KLiH2S2 [P-4m2], at 8 GPa | PBE+D3(BJ) | calculated energy gap: 2.29 eV
ordered Sc0.5In0.5N [P4/mmm] | GW (G₀W₀@PBE) | calculated energy gap: 0.86 eV
ordered Al0.25Ga0.75N [Cm] | PBE | calculated energy gap: 2.70 eV [observed: Al0.25Ga0.75N (alloy): optical gap 4.2 eV (film, nanostructure, 10 K, approximate absorption edge, waveguide layer in GaN quantum dot heterostructure, photoluminescence excitation)]
rock-salt CsBr [Fm-3m] | r²SCAN | calculated energy gap: 4.89 eV [observed: CsBr (Pm-3m): band gap 7.18 eV]
La2AuAlSe5 [P3m1] | LDA | calculated energy gap: 0.00 eV
Cs2AuInBr6 [Fm-3m], at 1.5 GPa | HSE06 | calculated energy gap: 0.00 eV
α-Ga2O3 [R-3c], +3% biaxial strain in the (0001) plane, other dimensions held | PBEsol | calculated energy gap: 2.03 eV [observed: unstrained Ga2O3 (α, corundum, R-3c): band gap 5.1 eV]
Sn [Pm-3m] | MS2 | calculated energy gap: 0.00 eV [observed: Sn (α): band gap 0.0 eV (300 K, direct)]